DFT results

monoclinic hafnium oxide, O-site P, threefold O site, charge +5, P relaxed off the site, like an interstitial beside a vacancy, no free-carrier scattering, 1e20 defects/cm³, averaged over directions / PBEsol (partly with r²SCAN force constants) + T-matrix and Boltzmann transport (remark: the same calculation in r2SCAN missed its lab check on dopants that give free carriers; the host's anharmonic force constants fit less well than usual) / LTC at 300 K with the defect modelled solely by its mass difference ΔM 13.0 W m-1 K-1
ZnMe2 adsorbed on hydroxylated monoclinic ZrO2(-111), with 4.5 bridging OH per nm², coverage 0.75 per nm², intact / HSE06-D3//r²SCAN+rVV10 (remark: not checked against measurements; a bond of the surface opens) / ΔE_ads (negative means binding) -1.48 eV
anatase (titanium dioxide), O-site N next to an interstitial H atom, charge +1, spin 1/2, about Cs symmetry, nucleus: O with 3 Ti at 1.92 to 1.99 Å, 2.61 Å from the atom with the most spin, mean of 2 alike / r²SCAN on HSE06 geometries (remark: this charge is never the stable one) / ¹⁷O nuclear quadrupole coupling e²Qq/h -1.05 MHz / ∫(ρ↑ − ρ↓) dV over the atom's Voronoi cell 0.010 electrons
amorphous Si3N4 film surface with NH2 and NH site densities of 4.3 and 4.3 nm⁻², respectively, tricarbonyl(trimethylenemethane)ruthenium adsorbed on a full inhibitor layer of benzotriazole (bound by benzotriazole + NH2* → C6H4N3* + NH3; 3.4 per nm²), less one molecule per cell,, 1.16 nm² cell, gas at 10 Pa / transition-state theory on rev-vdW-DF2//r²SCAN+rVV10 (remark: not checked against measurements; one patch of a glass that a learned potential made; the slab has a lower form; with estimated vibrations) / log10 θ_mol,eq (fractional, non-reactive) at 250 °C -8.6
gas-phase reaction BH → B + H / CCSD(T)//PBE0-D3(BJ) (remark: not checked against measurements) / bond dissociation energy at 298 K (as an enthalpy) 343.2 kJ mol⁻¹
Hf0.5Zr0.5O2:Ti (Pca2₁, Ti on 6.25% of cation sites), (111) film at +1% biaxial strain, one quasi-random Hf15Zr15Ti2O64 cell, uniform polarization reversal with the polar and spacer layers swapping roles / DFT-LDA (remark: not checked against measurements) / reaction energy of polarization switching, E_final − E_initial, without dopant rearrangement 0.0 meV per formula unit / spontaneous polarization P_s (half the switched charge along c) 54.3 μC/cm2
initially unpassivated copper (111) surface with bromine adsorbed to an areal density of 1.5 atoms/nm², 0.66 nm² cell / r²SCAN+rVV10 / initial-state mean Bader charge of the surface copper atoms that go on to bond 1 added Br -0.03 e / mean net atomic charge (Bader) after modification, surface Cu with 1 added Br neighbors 0.10 e / d_bb(Cu–Cu), mean over intact back bonds, before modification, surface Cu bonded to 1 added Br 2.513 Å / mean bond distance from surface Cu carrying 1 added Br to its back-bonded Cu neighbours, intact bonds, after modification 2.537 Å
post-reaction complex for the gas-phase ligand metathesis InCl3 + AlH3 → InHCl2 + AlH2Cl, singlet / ωB97X-D3(BJ) / separation of the aluminum and chlorine atoms between which the reaction forms a bond 2.10 Å / Mayer bond index of the Al-Cl bond that the reaction creates 1.18
ZrOI2 → ZrOI + I (gas phase) / r²SCAN-D4//ωB97X-D3(BJ) (remark: not checked against measurements) / BDE(0 K) 3.59 eV
single gas-phase pair of neutral Al and Y atoms, lowest electronic state found / scalar-relativistic r²SCAN / E(next) − E(lowest) for the electron configurations found at R = 2 Å 0.18 eV / E(next) − E(lowest) for the electron configurations found at R = 2.4 Å 0.03 eV
bare α-Al2O3(0001), C atom (bonded to 3 H and C) of intact adsorbed EtSH, coverage 0.73 per nm² / r²SCAN ΔSCF on r²SCAN+rVV10 geometries (remark: its lab check passed, but had no case like this) / C 1s BE (vs. E_vac of the adsorbate-free surface, one-point calibration to experiment) 290.57 eV
Cd-doped zinc-blende ZnO (25% of cations replaced), stress-free, one quasi-random Zn36Cd12O48 cell / HSE06 on r²SCAN+rVV10 geometries (remark: not checked against measurements) / total energy relative to the wurtzite structure 26.5 meV per formula unit
a-InGaZnO (In:Ga:Zn = 3:1:1), Ga atom (bonded to 4 O; 3.53 Å from the defect) at interstitial H (charge +1; as a hydroxyl; nearest metals Zn at 2.5 Å, In at 2.7 Å, Zn at 2.7 Å, In at 2.8 Å and Zn at 2.8 Å) / LAK on r²SCAN geometries (remark: such values missed their lab check; a learned potential made the glass) / C_Q (e²qQ/h) of ⁷¹Ga 16.5 MHz
Mo (molybdenum) in Im-3m, cubic, As at a substitutional site / r²SCAN + defect scattering theory / specific residual resistivity (dilute limit) 6.97 μΩ cm per at.%
gas-phase reaction MoOCl3 + H2 → Mo(O)HCl2 + HCl / CCSD(T)//PBE0-D3(BJ) (remark: not checked against measurements) / apparent enthalpy barrier of the single step at 298 K, relative to infinitely separated reactants 97.5 kJ mol⁻¹
aqueous cleavage of the Zn-O bond of Zn(OH)(H2O)2-OZn(OH)(H2O)2 (a cluster model of an oxide of In, Ga, Zn or Sn, such as IGZO or ITO) by oxalic acid, 3 further explicit waters, etchant at 1 mol/L, a path on which the metal first binds the new group / ωB97M-V/C-PCM//B3LYP-D4 (remark: this method missed its lab check; the change with temperature is unreliable; the metal has fewer neighbors than in many solids, so may react far more easily than its film; the metal may hold too few waters; ωB97M-V's barriers on metals are below measured ones; forms with a further bridge, which can be much lower, were left out) / log10 of the Eyring rate constant per bond (s⁻¹) at 80 °C and 1 M etchant 9.1